Calculations on Zn on Hf's site near the interface of amorphous HfO2 on amorphous InGa3Zn2O8 (0.1 Å into the amorphous InGa3Zn2O8 from interface 1, at a site bonded to 6 O) with HISS (remark: one site in one model; shallow levels aren't counted; includes a wider rearrangement of the stack; its depth differs with its charge) yield a stable charge state at the VBM of amorphous InGa$_{3}$Zn$_{2}$O$_{8}$ of 2 e and a most stable charge state when E$_{F}$ lies at the CBM of a-InGa$_{3}$Zn$_{2}$O$_{8}$ of -2 e.